| compound | space group | system | theory | remark | result | experiment |
|---|---|---|---|---|---|---|
| Ni6Ge2Si | P-6 | - | HSEsol | doubtful: it relaxed to a cell whose proportions differ from the given one's by over 8% | mean density of states in a window of roughly ±0.2 eV centred on EF 0.187 states/eV per atom | - |
| monoclinic W5Nb3 | Pm | - | HSEsol | - | computed bandgap 0.0 eV | - |
| monoclinic Ta6O | C2/m | at a pressure of 10 GPa | r²SCAN | - | lowest zone-centre optic mode frequency (negative when imaginary) 101.5 cm^-1 | - |
| cubic ZrCu3S4 | P-43m | same cell size and shape as TiCu3S4 | GGA-PBEsol | - | λe-ph 0.378; electron mean free path at 300 K 3.209 nm | - |
| monoclinic In4AlSb3P2 | Cm | - | BEEF-vdW | - | computed bandgap 0.0 eV | - |
| In2Al3Sb5 | I-4m2 | at 1 GPa | MACE-MPA-0+D3(BJ) (machine-learned potential) | without LO-TO splitting | maximum zone-center phonon frequency (no LO-TO splitting) 307 cm^-1 | - |
| tetragonal Ba2ScLiO4 | P4/mmm | - | GGA-PBEsol | - | formation energy -2.8 eV/atom | - |
| monoclinic MgZnCdSe3 | P2_1 | - | r²SCAN | - | harmonic average of the effective mass of holes over crystal directions 0.406 m_e; modulus of rigidity (Hill average) 19.45 GPa; E_VRH 52.17 GPa; maximum zone-centre vibrational frequency of the computational cell 281.6 cm^-1; excess enthalpy over a mechanical mixture of Cmc21 MgZn2Se3 and Cmc21 MgCd2Se3 1.051 meV per atom; ν_VRH 0.341 | - |
| tetragonal LaNb2Al4 | I4/mmm | - | WC | - | mean density of states in a window of roughly ±0.2 eV centred on EF 0.823 states/eV per atom | - |
| cubic SrZn3O4 | Pm-3m | - | HSE06 | - | computed lowest direct band-gap energy E_dir 1.650 eV | - |
| cubic AgCoP | F-43m | - | HSE06 | - | magnetic moment 0.7 Bohr magnetons per atom | - |
| orthorhombic Ca2RhNiZn | Imm2 | at a pressure of 6 GPa | r²SCAN+rVV10 | - | cell volume per atom 18 Å3/atom | - |
| LaCu3 | R-3m | on the lattice of SrCu3 | r²SCAN | - | ρ0λ within the basal plane 10.34 10⁻¹⁶ Ω m²; ρλ along the c-axis 15.46 10⁻¹⁶ Ω m² | - |
| cubic MgZrRu4 | F-43m | - | LDA (VWN) | - | computed bandgap 0.0 eV | - |
| triclinic BaAu2SiS3Se | P1 | - | r²SCAN | - | formation energy -1.0 eV/atom | - |
| CdHg5S2Te4 | P3m1 | - | MACE-MPA-0 (machine-learned potential) | - | lowest zone-centre optic mode frequency (negative when imaginary) 15.03 cm^-1 | - |
| tetragonal Cs2ZnSiTe4 | I-42m | - | evGW0@PBEsol | - | computed bandgap 2.5 eV | - |
| monoclinic Cu2S | C2/m | - | rVV10 | - | ρ 5.707 g/cm^3; mean NN distance 2.316 angstrom; cell length a 7.221 angstrom; b-axis length 3.877 angstrom; β (conventional cell) 94.51 °; average distance from the S site to its 6 nearest neighbors 2.432 angstrom | Cu2S (chalcocite, orthorhombic): density = 5.6 g/cm³ |
| K2CdSiO4 | I-4 | - | r²SCAN+D3(BJ)-ATM | - | cell volume per atom 16 Å3/atom | - |
| trigonal W3Se4Te2 | P-3m1 | - | PBEsol+SOC | - | mean density of states in a window of roughly ±0.2 eV centred on EF 0.299 states/eV per atom | - |
| trigonal ZnS | P3m1 | - | LDA | - | computed bandgap 1.9 eV | ZnS (zinc blende, F-43m): band gap = 3.7 eV |
| GeSi7 | R3m | - | r²SCAN | - | cell volume per atom 20 Å3/atom | - |
| alpha-WB | - | - | MACE-MPA-0 (machine-learned potential) | - | formation energy -0.4 eV/atom | formation enthalpy = -0.368 eV/atom (tetragonal, 298 K) |
| trigonal In3GaAl2Sb6 | P3m1 | - | r²SCAN | - | lowest zone-centre optic mode frequency (negative when imaginary) 24.82 cm^-1; average lattice thermal conductivity at 300 K 11.41 W/m·K; basal-plane (⊥ c) lattice thermal conductivity at T = 300 K 13.64 W/m·K; isotopically pure lattice thermal conductivity κ_pure at 300 K, averaged over x, y and z 11.54 W/m·K | - |